DFT results

At the RPBE level, the Mn-decorated (11-21)[1-100] symmetric tilt grain boundary in hcp Ru (1.19 solute atoms per nm²) (remark: the same calculation in r2SCAN missed its lab check) shows a minimum segregation energy over all sites, relative to the most stable bulk Ru site (negative if bound) of -0.28 eV. According to ωB97X-D3(BJ), gaseous TaF2Cl2⁻ (singlet, anion of: dichlorodifluorotantalum) has a zero-point energy of 0.157 eV, a lowest harmonic vibrational frequency of 35 cm⁻¹ and a largest harmonic wavenumber of 622 cm⁻¹. According to HSE06 on r2SCAN+rVV10 geometries, wurtzite AlN alloyed with Gd at 33.3% of the cation sites ((0001) film at +3% biaxial strain, one quasi-random Al32Gd16N48 cell) (remark: this method missed its lab check; 4f levels left out) has a computed band gap (counting any defect levels) of 3.44 eV. At the RPBE//rev-vdW-DF2 level, Ta(NH2)(ads) → Ta(NH)(ads) + H(ads) on ε-TaN(10-11) (N termination) (remark: this method puts whole depositions too far uphill) shows a ΔE of reaction with adsorbates at infinite separation of -0.86 eV. According to DFT-r2SCAN, a Ga atom (bonded to 4 O; 3.07 Å from the defect) at an O vacancy (charge 0; the missing O was bonded to 3 Ga; nearest metals Ga at 1.7 Å, Ga at 1.9 Å, Ga at 3.1 Å, Ga at 3.2 Å and Ga at 3.7 Å) in amorphous Ga2O3 (remark: such values missed their lab check; a learned potential made the glass; includes a lasting rearrangement of the glass) has a gallium-71 quadrupolar coupling C_Q of -21.8 MHz and a η (EFG) of 0.33. According to RPBE on r2SCAN+rVV10 geometries, Ti single atom on a free-standing 1H-MoS2 monolayer with a single O-for-S substitution in the top S layer (remark: not checked against measurements; assumes that the spin changes freely) has a penetration barrier from above, relative to the landing site of 2.86 eV and a through-sheet diffusion barrier from below, starting at the landing site of 1.99 eV. At the HISS level, an O vacancy near the interface of orthorhombic Hf0.5Zr0.5O2(100) on amorphous SiO2 (0.3 Å into the orthorhombic Hf0.5Zr0.5O2 from interface 1, at a site bonded to 1 Hf + 1 Si + 1 Zr, Fermi level at the VBM of orthorhombic Hf0.5Zr0.5O2, against O2 molecules) (remark: one site in one model; not checked against measurements) shows a formation energy of the +2 charge state of -3.16 eV, a formation energy of the +1 charge state of 2.15 eV, a formation energy of the 0 charge state of 5.92 eV, a formation energy of the -1 charge state of 11.64 eV and a formation energy of the -2 charge state of 17.44 eV. At the HSE06 (relaxed in HSE06) level, fluorine substituting for oxygen in amorphous gallium zinc oxide with Ga:Zn = 2:1 (at an O site originally bonded to Ga at 1.85 Å, Ga at 2.03 Å, Zn at 2.12 Å, Zn at 2.15 Å) (remark: a learned potential made the glass; not checked against measurements; one site in one model) shows a reaction energy for filling the oxygen vacancy with ½F2 (charge state 0 → +1, Fermi level at the CBM, negative if favorable) of -4.16 eV and a reaction energy for filling the oxygen vacancy with ½F2 (charge state +2 → +1, Fermi level at the CBM, negative if favorable) of -4.89 eV. At the DFT-r2SCAN level, interstitial aluminum in Al3Zr (I4/mmm, tetragonal) (D023 structure) (remark: not checked against measurements; a lower path may exist) shows a migration volume along c of 6.7 Å^3, a ν* (Vineyard), ∥ c of 2.4 THz and an absolute value of the imaginary vibrational frequency at the transition state for the jump along the c axis of 3.5 THz. At the DFT-PBEsol level, rutile TiO2 with 2 Sc for Ti and 1 O vacancy in 8 formula units (lowest arrangement found, (110) film clamped to the lattice of IrO2, space group Imm2) (remark: not checked against measurements; for one orientation of the dopants) shows a strain energy referenced to the fully relaxed, stress-free cell of 64.7 meV per formula unit, an average in-plane stress (tensile positive) of -2.2 GPa, a strain applied to the film plane via the basal-plane lattice parameter (tension positive) of -3.75 % and an in-plane film strain due to the mismatch in c (positive if tensile) of 3.66 %. At the HISS level, V_O defect in amorphous InGaZnO4 with a low density of 5.53 g/cm³ (168-atom sample no. 4) (remark: a learned potential made the glass; not checked against measurements; corrected for the glass's own relaxation) shows an E_C − ε(+2/0) with each charge state at its lowest-energy site of 0.46 eV. According to optB88-vdW//r2SCAN+rVV10, the reaction C3H9Si* + H2O → C3H10OSi + H* at a full inhibitor layer of (dimethylamino)trimethylsilane (bound by SiMe3(NMe2) + H* → SiC3H9* + C2H7N; 2.5 per nm²) on amorphous HfO2 with 6.7 OH per nm² (1.19 nm² cell) (remark: r2SCAN+rVV10 missed its lab check on layers' densities and losses; a higher saddle may lie on the way; one patch of a glass that a learned potential made) has an E_a from the adsorbed state of 1.83 eV and a transition-state energy referenced to the reactants at infinite separation of 0.88 eV. According to DFT-HSE06, Ga (Cmcm) (remark: not checked against measurements; the lattice has imaginary phonons at 295 K in one or more functionals) has a product of bulk resistivity and electron mean free path for current along a, with constant mean free path of 8.17 ×10⁻¹⁶ Ω m², a ρλ along the b axis at constant λ of 8.13 ×10⁻¹⁶ Ω m², a product of bulk resistivity and electron mean free path for current along c, with constant mean free path of 5.61 ×10⁻¹⁶ Ω m² and a direction-averaged ρ₀λ product (constant mean free path approximation) of 7.08 ×10⁻¹⁶ Ω m². According to r2SCAN+rVV10, the reaction SiCl2(g) + CH3* → CH2(SiHCl2)* (insertion in a surface bond) at a surface Si atom on otherwise hydrogen-covered 4H-SiC(0001) (a neighbouring Si bears H, 0.98 nm² cell) (remark: not checked against measurements) has an activation barrier from the adsorbed state of 1.89 eV, an apparent barrier referenced to separated reactants of 1.52 eV, a reverse activation barrier E_a(rev) of 3.17 eV and an overall reaction barrier, maximum energy rise from any state to a subsequent state of 1.89 eV. At the r2SCAN-D4//ωB97X-D3(BJ) level, the reaction CrO2F(g) + e⁻ → CrO2⁺(g) + F(g) + 2e⁻ (remark: not checked against measurements; the double hybrid and the other functionals disagree) shows a minimum energy thermochemically required for the reaction at 0 K of 14.88 eV. At the B3LYP-D4/C-PCM level, Si(OH)3-SiH3 + HF + AcOH (aqueous Si–Si cleavage, Si cluster model) (3 further explicit waters, etchant at 1 mol/L, its parts already together, associative path) (remark: this method missed its lab check) shows a Gibbs free energy increase at 25 °C between the two points that define the ωB97M-V barrier of 86.6 kJ/mol.